Simulation summary

Compound	Symmetry	Case	Functional	Remark	Result
Nb3Mo3PbGe	R3	-	HSE06 hybrid DFT	-	D(E) averaged from about 0.4 eV below to about 0.4 eV above EF 0.339 states/eV per atom
half-Heusler ZrNiGe	-	-	r2SCAN meta-GGA	-	cell length a 5.857 Å
AuCuIn4(101)	P4/mmm	film 7.4 angstroms in thickness	r2SCAN+D4	-	surface energy 0.83 J m⁻²
WCr4Ga	F-43m	copper on the chromium site, 1 in every 16 substituted	DFT (PBEsol)	-	D(E) averaged from about 0.4 eV below to about 0.4 eV above EF 0.739 states/eV per atom
Mg2ZnS2Se	Cmc21	-	r2SCAN meta-GGA	-	E_form -1.38 eV atom⁻¹
Ta2MoSe4Te2	P3m1	-	MS-PBEl	-	D(E) averaged from about 0.4 eV below to about 0.4 eV above EF 0.585 states/eV per atom
Ta3Ru4Al	R-3m	manganese on the tantalum site (8-fold site), 1 in every 12 substituted	DFT (PBEsol)	-	energy of substitution -0.18 eV
PoGa2Se4	I4/m	-	revTPSS	doubtful: it includes the strain energy of another functional's geometry	E_form -0.48 eV atom⁻¹
Ca2MnO4	-	(010) film, about 14 Å thick (on the ordered crystal's own axes), with Mg for the outermost Ca	r2SCAN meta-GGA	-	valence band maximum below the vacuum level 6.27 eV
Ti5Te(100)	Cmmm	film 4.0 angstroms in thickness	DFT-LDA	-	workfunction 3.85 eV
Ti5In	Amm2	-	DFT-LDA	-	D(E) averaged from about 0.2 eV below to about 0.2 eV above EF 1.280 states/eV per atom
HfSbS4	C2/m	-	rVV10	-	computed electronic band gap 0.00 eV